Task: estimate the G0W0@r²SCAN result for HgCdSe₂ (#15) (start: r²SCAN).
Answer: lowest direct QP gap from one-shot GW starting from r2SCAN 1.95 eV and ΔE_g (direct minus fundamental, G0W0 from r²SCAN) 0.06 eV

Q: What does G0W0@r²SCAN give for Ba2NCl (R-3m)?
A: The lowest direct QP gap from one-shot GW starting from r2SCAN is 2.18 eV and the ΔE_g (direct minus fundamental, G0W0 from r²SCAN) is 0.00 eV.

Task: estimate the G0W0@r²SCAN result for InSBr (#11).
Answer: lowest direct QP gap from one-shot GW starting from r2SCAN 3.37 eV and ΔE_g (direct minus fundamental, G0W0 from r²SCAN) 0.08 eV

Task: estimate the G0W0@r²SCAN result for RbSb (#152) (start: r²SCAN).
Answer: lowest direct QP gap from one-shot GW starting from r2SCAN 1.80 eV and ΔE_g (direct minus fundamental, G0W0 from r²SCAN) 0.05 eV
In experiments on RbSb (P212121), the band gap is 0.88 eV.